Calculated properties

The (11-20) face of WMoSi2C4 (space group P3m1, trigonal) (6.2 Å thick film) was studied in MACE-MPA-0 (machine-learned potential), where its surface energy equals 2.24 J/m2.

Within rVV10, MgGa2Te4 (space group R-3m, rhombohedral) is found to have an elastic constant C44 of 10.16 GPa and a Poisson's ratio (Hill average) of 0.301.